DFT results

DD-RSH-CAM gives substitutional Ge on the P site (Ge_P) (site 2 of 2) in CsFO7P2Si (P2_1) (1 out of 8) (remark: doubtful) a calculated largest spacing between adjacent energy levels near the Fermi level of 6.552 eV.

HSE06 gives a neutral Hf antisite on the Zr site (Hf_Zr) in Hf2N4Zr (Cmcm) (calculated in a cell of 42 atoms) a calculated largest spacing between adjacent energy levels near the Fermi level of 0.729 eV and a calculated E_LUMO − E_HOMO of 0.729 eV.